Crystal, System, Theory, Remark, Hf 4f XPS chemical shift relative to the average binding energy 3–5.5 Å from the metal electrode in defect-free monoclinic HfO2(010) [eV], Initial-state contribution to the Hf 4f core-level shift relative to the average line 3 to 5.5 Å from the metal in defect-free monoclinic HfO2(010) [eV], Final-state (screening) component of the Hf 4f binding-energy shift with respect to the mean peak position 3–5.5 Å from the metal in monoclinic HfO2(010) without the defect [eV]
monoclinic HfO2(010) between Mo(110) electrodes with 5.6 more O per nm², Hf atom (bonded to 7 O at 1.97 to 2.34 Å; bonded to the added O; 2.8 Å into the monoclinic HfO2(010) from the electrode's outer plane) at interstitial O (3.8 Å into the monoclinic HfO2(010) from the electrode's outer plane) in a stack, PBEsol ΔSCF on r2SCAN geometries, "atoms' shifts narrowly missed their lab check; one small model of the interface; includes a wider rearrangement of the stack; atoms move off their sites; a final state screened by an electron from the metal, up to 1 eV under the poorly screened one; the shift's zero is unsure by a few tenths of an eV; the frozen core made Hf's shifts 21% too large in test molecules", -0.36, -0.10, -0.26